Computed values

monoclinic KO3Cl in P21/m, Te substituting for Cl, 1 in 8
functional: DFT-r2SCAN
net spin moment of the cell: 1 μB
largest spin moment on one atom: 0.232 μB

LuAsO4 in I41/amd, neutral As vacancy, 48-atom cell
functional: r²SCAN+rVV10
net spin moment of the cell: 1 μB
largest spin moment on one atom: 0.293 μB

Sc₅Al₃N₈ in P-6m2, #187, C on the N site (C_N) (site 1 of 5), 12.5% C substitution
functional: rSCAN
net spin moment of the cell: 1 μB
largest spin moment on one atom: 0.466 μB

PbSbO₂Br in I4mm, #107, neutral Sb vacancy (V_Sb), 25-atom supercell
functional: DFT (LDA)
remark: doubtful
net spin moment of the cell: 0.001 μB
largest spin moment on one atom: 0.000 μB

Cd₃Hg₃S₂Se₄ in P3m1, #156, Sb on the Se site (Sb_Se) (site 2 of 4), 8.33% Sb substitution
functional: DFT-r2SCAN
remark: doubtful: the moment doesn't fit the electron count, so bands are partly filled on this k-mesh
net spin moment of the cell: 0.556 μB
largest spin moment on one atom: 0.100 μB

HfZrTi₂O₈ in Pm, #6, N on the O site (N_O) (site 1 of 8), 12.5% N substitution
functional: DFT (LDA)
net spin moment of the cell: 1 μB
largest spin moment on one atom: 0.482 μB

Li6Cl5Br in P2/m, neutral Cl vacancy (site 2 of 3), 24-atom cell
functional: DFT (LDA)
remark: doubtful: the moment doesn't fit the electron count, so bands are partly filled on this k-mesh
net spin moment of the cell: 0.778 μB
largest spin moment on one atom: 0.018 μB

Na₂Li₂Ba₃SrH₁₂ in P-4m2, #115, Pb on the Li site (Pb_Li), 1-in-4 replacement
functional: DFT-PBE
remark: doubtful: the moment doesn't fit the electron count, so bands are partly filled on this k-mesh
net spin moment of the cell: 0.705 μB
largest spin moment on one atom: 0.072 μB

In3AlO6 in R3, Cd substituting for In (site 1 of 3), 1 in 12
functional: DFT (LDA)
net spin moment of the cell: 0.999 μB
largest spin moment on one atom: 0.121 μB

SnSi₅ in P31m, #157, neutral Si vacancy (V_Si) (site 5 of 5), 36-atom supercell
functional: DFT-PBE
remark: doubtful
net spin moment of the cell: 0.249 μB
largest spin moment on one atom: 0.036 μB

MnS in R-3m, Sb substituting for Mn, 1 in 14
functional: r²SCAN+rVV10
net spin moment of the cell: 4 μB
largest spin moment on one atom: 4.281 μB

MgPbO₃ in R3c, #161, Ag on the Mg site (Ag_Mg), 25% Ag substitution
functional: PW91
net spin moment of the cell: 1.048 μB
largest spin moment on one atom: 0.439 μB